DFT results

crystal & case & method & remark & smallest bond length d(Ru–Al) [Å] & largest bonded Ru–Al distance [Å] & smallest bonded Ru–Ru distance [Å] & length of the longest ruthenium–ruthenium bond [Å] & length of the Ru-Br bond to the adsorbed species [Å] \\
\hline
clean (110)-oriented RuAl surface & surface Ru atom (bonded to 6 Al and 4 Ru, and to Br of the adsorbate; 0.1 Å above the adsorbate-free surface's top heavy atom; one of 4 alike) beside reacted Br2 (split into 2 × Br (on Ru)), adsorption density 1.00 nm⁻² & r2SCAN+rVV10 & other products may be lower & 2.57 & 2.66 & 2.95 & 3.05 & 2.55 \\